First-principles data

Co2 Ge1 Li1 [Fm-3m] was studied in PBEsol, where its phonon-limited resistivity at 300 K equals 5 μΩ cm.
Within mBEEF, Al1 Bi1 Cd1 Te1 [R3m] is found to have an electron effective mass of 0.03 electron masses.